Calculated properties

With r2SCAN, we obtain for In3Al5P8 (P3m1) an energy of formation of -0.57 eV per atom.
Calculations on ordered CrAl0.5Ga0.5O3 (R3, rhombohedral) with r2SCAN (remark: not the ground state; doubtful: it includes the strain energy of another functional's geometry) yield an energy of formation of -2.55 eV per atom.
Calculations on ordered Cu3Ta0.5Nb0.5Se4 (P-42m, tetragonal) with PBEsol yield an energy of formation of -0.49 eV per atom.
Calculations on TaNb2ReS8 (P2/m) with LDA (remark: doubtful: it includes the strain energy of another functional's geometry) yield an energy of formation of -1.02 eV per atom.
With PET-OMat-S (machine-learned potential), we obtain for Hf2Ti2CN3 (R3m, rhombohedral) an energy of formation of -1.58 eV per atom.
Calculations on InFeO2 (Fddd, orthorhombic) with PBE+U yield an energy of formation of -1.26 eV per atom.
With LDA, we obtain for PbAl2HfO6 (P4/mmm, tetragonal) (remark: doubtful: it includes the strain energy of another functional's geometry) an energy of formation of -2.84 eV per atom.
With PBE, we obtain for BaPbZr2O6 (Amm2, orthorhombic) an energy of formation of -2.90 eV per atom.
Calculations on WSi (Cmmm, orthorhombic) with LDA yield an energy of formation of 0.13 eV per atom.
With PBE, we obtain for ordered NiSe0.25Te0.75 (P-3m1, trigonal) (P-3m1-type order, 50% pairs of dissimilar atoms) an energy of formation of -0.19 eV per atom.
With PBE, we obtain for NaScSn2O6 (I-42m) an energy of formation of -1.94 eV per atom.
Calculations on InGa2PSb2 (P3m1, trigonal) with PBE+D3(BJ) (remark: doubtful: it includes the strain energy of another functional's geometry) yield an energy of formation of -0.08 eV per atom.